Crystal & Space group & Case & lab value & Theory & Remark & Result \\
\hline
AgCrS$_{2}$ & R3m & biaxially strained by -2% in the (0001) plane & - & LAK & - & computed widest gap near the Fermi level 1.328 eV; computed gap between filled and empty levels 1.328 eV \\
H2CrO2 & Cmc21 & sheet, 2 layers & - & r2SCAN+rVV10 & not the ground state & ionization potential 2.74 eV \\
ordered PbS$_{0.5}$Se$_{0.5}$ & P4/nmm & (1 0 0) surface plane, film thickness 6.4 Å & - & DFT-PBEsol & - & ionization potential 4.49 eV \\
ZrGeTe4 & Cmc21 & - & - & GLLB-SC & - & electron effective mass 0.30 m_e \\
ordered Sn$_{0.5}$Ge$_{0.125}$Si$_{0.375}$ & R3m & biaxially strained by +1% in the (0001) plane & - & DFT-r2SCAN & - & density of states within about 0.4 eV of the Fermi level 0.148 states/eV per atom \\
WSiC$_{2}$ & P6$_{3}$mc & neutral point defect Cu$_\text{i}$, relative to the pure elements, supercell of 32 atoms & - & PET-OMat-S (machine-learned potential) & - & formation energy 1.45 eV \\
Sc$_{2}$AlAs$_{3}$ & Immm & (0 0 1) surface plane, film thickness 5.7 Å & - & DFT-PBEsol & - & work function 4.03 eV \\
ordered W$_{0.5}$Mo$_{0.5}$Se$_{0.5}$Te$_{1.5}$ & P3m1 & neutral point defect V$_\text{Se}$, periodic cell with 24 atoms & - & DFT-PBE & doubtful & net spin moment of the cell 0.222 μB; largest spin moment on one atom 0.097 μB \\
low cristobalite (SiO$_{2}$) & - & (0 0 1) surface plane, film thickness 5.3 Å & bulk SiO2 (phase not stated): band gap 9.0 eV (300 K) & HSE06@PBE & - & computed band gap 5.26 eV \\
zinc-blende TiC & F-43m & - & TiC (fcc, Fm-3m): density 4.93 g/cm³ & DFT-PBEsol & - & lattice constant a 4.688 Å; density 3.861 g/cm³; mean distance to the nearest neighbour 2.030 Å; shortest distance between two atoms 2.030 Å \\
cubic Mg$_{2}$Ge & - & - & - & RPBE & - & computed gap between filled and empty levels 0.137 eV \\
monoclinic Ga$_{2}$O$_{3}$ & - & (1 1 0) surface plane, film thickness 12.0 Å & - & HSE06@PBE & - & ionization potential 8.20 eV \\